Calculated properties

a Si vacancy near the interface of SiO2 on Si(111) (4.9 Å into the Si from interface 1, at a site bonded to 4 Si) was studied in HSE06 (remark: one site in one model; one charge is only metastable; a nearby site is lower; a lower state of another sort isn't counted; this method missed its lab check), where its vertical charge transition level above the Si VBM (charge +1 → 0) equals 0.20 eV, its ionic relaxation energy in charge state 0 after a vertical transition from charge state +1 equals 0.23 eV and its configuration coordinate displacement ΔQ for the +1/0 transition equals 5.2 amu^½ Å. Within HSE06, a Si vacancy near the interface of HfO2/SiO2 on Si(110) (4.4 Å into the Si from interface 4, the lower (110) face of Si against SiO2, at a site bonded to 4 Si) (remark: one site in one model; this method missed its lab check) is found to have a vertical charge transition level above the Si VBM (charge -1 → -2) of 1.29 eV, an ionic relaxation energy in charge state -2 after a vertical transition from charge state -1 of 0.22 eV, a vertical charge transition level above the Si VBM (charge -2 → -1) of 0.70 eV, an ionic relaxation energy in charge state -1 after a vertical transition from charge state -2 of 0.37 eV and a configuration coordinate displacement ΔQ for the -1/-2 transition of 5.2 amu^½ Å.